{"formula": "otherwise H-terminated Si(001)-(2×1)", "case": "reaction B2H6(g) → BH3* + BH3(g) (dissociative adsorption; one BH3 stays on the Si atom) at the two atoms of one dimer (bare Si and bare Ge), lateral cell area of 2.36 nm²", "xc": "HSE06-D3(BJ)//r²SCAN+rVV10", "remark": "r2SCAN+rVV10 missed its lab check on barriers; a lower path may exist; no saddle was found", "barrier height referenced to the adsorbed state [eV]": 1.15, "overall activation energy, largest rise from any state to a later one, with desorption included [eV]": 1.15}
{"formula": "Cl-terminated Si(100)-(2×1), one Cl per dimer atom", "case": "etch step (*Ge)2(*SiCl)SiCl + Cl(g) → (*Ge)2SiCl2 + *SiCl• (Cl• breaking the Si-Si dimer bond; Ge in place of two of the site's Si neighbours), A = 1.18 nm² per surface cell", "xc": "HSE06-D3(BJ)//r²SCAN+rVV10", "remark": "this method missed its lab check on barriers; a structure isn't fully relaxed; its electronic state is in doubt; other bonds change too; semilocal DFT tends to lower or remove radicals' barriers; the etchant has already bound at the start; the path was followed in a higher electronic state; the saddle may be that of another motion", "ΔE‡ from an intermediate [eV]": 0.62, "overall activation barrier (maximum energy increase from any state to a subsequent one) [eV]": 0.62}
{"formula": "model SiOCH: methylated a-SiO2, 2.8 Si-CH3 nm⁻², 1.4 OH nm⁻²", "case": "reaction O-H* + Ru(PhEt)(Et-chd) → O-Ru(PhEt)(Et-chd·H)* (Ru(PhEt)(Et-chd) = (1-ethyl-1,4-cyclohexadiene)(ethylbenzene)ruthenium) at a full inhibitor layer of (dimethylamino)trimethylsilane (bound by SiMe3(NMe2) + H* → SiC3H9* + C2H7N; 0.7 per nm²), slab cell with a surface area of 1.45 nm²", "xc": "optB88-vdW//r²SCAN+rVV10", "remark": "not checked against measurements; a spectator ligand has slipped on or left its metal; crowded by its periodic images; one patch of a glass that a learned potential made; the slab may have a lower form", "surface reaction barrier starting from the adsorbed state [eV]": 2.00}
{"formula": "amorphous Si3N4 with surface densities of 4.3 NH2 and 4.3 NH per nm²", "case": "reaction Mo(NMe2)4 → MoC8H24N4* (in which the surface's N-Si bond parts; Mo(NMe2)4 = tetrakis(dimethylamido)molybdenum), slab cell with a surface area of 1.16 nm²", "xc": "rev-vdW-DF2//r²SCAN+rVV10", "remark": "r2SCAN+rVV10 missed its lab check on barriers; a structure isn't fully relaxed; its edge-sharing tetrahedra may be unusually reactive; one patch of a glass that a learned potential made; the adsorbed and transition states count from slightly different forms of the surface; the slab has a lower form", "surface reaction barrier starting from the adsorbed state [eV]": 1.52}
{"formula": "clean β-Ga2O3(010)", "case": "reaction SiMe3(NMe2) → SiMe3* + NMe2* (dissociative adsorption), lateral cell area of 1.37 nm²", "xc": "r²SCAN+rVV10", "remark": "this method missed its lab check on barriers", "barrier height referenced to the adsorbed state [eV]": 0.67, "transition state energy with respect to the isolated reactants [eV]": -1.41, "reverse barrier [eV]": 2.08}
{"formula": "amorphous HfO2 with 6.7 F per nm²", "case": "reaction MoF6 → MoF5* + F* (with one of the surface's O pulled off it and onto the Mo in the product's settled form), 1.19 nm² cell", "xc": "rev-vdW-DF2//r²SCAN+rVV10", "remark": "r2SCAN+rVV10 missed its lab check on barriers; includes a rearrangement of the surface; one patch of a glass that a learned potential made; the slab has a lower form", "surface reaction barrier starting from the adsorbed state [eV]": 0.05}
{"formula": "wurtzite CoO(0001) with 5.7 bridging OH per nm² (a model of native cobalt oxide)", "case": "reaction C5H7O2* + H* → Hacac at a full inhibitor layer of acetylacetone (enol) (bound by Hacac + OH* → C5H7O2* + H2O; 2.8 per nm²), slab cell with a surface area of 1.40 nm²", "xc": "r²SCAN+rVV10", "remark": "this method missed its lab check on layers' densities and losses", "energy barrier to reaction [eV]": 1.91, "ΔE_rxn (adsorbed products) [eV]": 1.57, "reaction energy including product desorption [eV]": 2.94, "energy required to desorb the gaseous product [eV]": 1.37}
{"formula": "bare Mo(110)", "case": "reaction Mo(PhEt)2 → C16H19Mo* + H* (by C-H scission; Mo(PhEt)2 = bis(ethylbenzene)molybdenum) at a full inhibitor layer of pyridine (bound by pyridine → C5H4N* + ½ H2; 4.6 per nm²), 1.54 nm² cell", "xc": "r²SCAN+rVV10", "remark": "not checked against measurements", "surface reaction barrier starting from the adsorbed state [eV]": 2.04}
{"formula": "amorphous Al2O3 with 7.2 OH/nm²", "case": "reaction Mo(MeCp)(CO)2(NO) → Mo(MeCp)(CO)(NO)* + CO (Mo(MeCp)(CO)2(NO) = dicarbonyl(methylcyclopentadienyl)(nitrosyl)molybdenum), slab cell with a surface area of 1.11 nm²", "xc": "optB88-vdW//r²SCAN+rVV10", "remark": "r2SCAN+rVV10 missed its lab check on barriers; one patch of a glass that a learned potential made; the slab has a lower form", "surface reaction barrier starting from the adsorbed state [eV]": 1.26, "TS energy relative to separated reactants [eV]": 0.03}
{"formula": "bare α-MoO3(010)", "case": "ligand transfer O* + BF3 → O-BF2* + F*, which hands F to a top Mo atom (originally bonded to 6 O), 1.29 nm² cell", "xc": "HSE06-D3(BJ)//r²SCAN+rVV10", "remark": "not checked against measurements; a structure isn't fully relaxed; no saddle was found; the slab may be too thin", "E(TS) − E(adsorbed state) [eV]": 0.65, "overall activation barrier (maximum energy increase from any state to a subsequent one) [eV]": 0.65}
{"formula": "pristine TiN(100)", "case": "reaction Hf(NMe2)4 → C8H23HfN4* + H* (by C-H scission, with the H going to the surface's N; Hf(NMe2)4 = tetrakis(dimethylamido)hafnium), slab cell with a surface area of 1.16 nm²", "xc": "RPBE//r²SCAN+rVV10", "remark": "r2SCAN+rVV10 missed its lab check on barriers; crowded by its periodic images", "surface reaction barrier starting from the adsorbed state [eV]": 1.50, "TS energy relative to separated reactants [eV]": 2.18}
{"formula": "4H-SiC(000-1) that is otherwise covered with H", "case": "reaction CH3* → CH2* + H* (decomposition of an adsorbed fragment; the group's H moves to a surface C atom that is two bonds from its site) at two neighbouring top atoms (C-CH3 and bare C), lateral cell area of 0.98 nm²", "xc": "RPBE//r²SCAN+rVV10", "remark": "r2SCAN+rVV10 missed its lab check on barriers", "ΔE‡ [eV]": 1.26, "reverse barrier [eV]": 1.39}